First-principles data

Formula; Space group; Case; Functional; Remark; Specific surface energy [J m-2]
Ag2Se3; Fdd2, No. 43; (111)-oriented surface; r2SCAN+rVV10; -; 0.35
TiTa6Nb2; P-3m1; (0001) surface; DFT (r2SCAN); -; 2.68
CrMgRaF7; P21/c, No. 14; (10-1)-oriented surface, spin-restricted; r2SCAN+U; perhaps lowered by a distortion; 0.61
BiTb5Te5; C2/m, No. 12; (101)-oriented surface; r2SCAN+rVV10; -; 0.59
NbVCr; Imma; (110) surface; DFT (r2SCAN); -; 3.05
BaLu2O4; Cmcm; (110) surface; DFT (r2SCAN); -; 1.03
Mo3Ti; Immm, No. 71; (101)-oriented surface; DFT (r2SCAN); -; 3.20
CrBr3; P63/mcm; (11-20) surface; r2SCAN+U+rVV10; -; 0.13
Hf5Sc; P-62m, No. 189; (11-22)-oriented surface; DFT (r2SCAN); -; 2.04
Ag2MgGeS4; I-4; (211) surface; DFT (r2SCAN); -; 0.50
β-VO(SO4); Pnma; (100) surface; r2SCAN+rVV10; -; 0.71
BiCrTeO6; P-31c; (0001) surface; DFT (r2SCAN); -; 0.78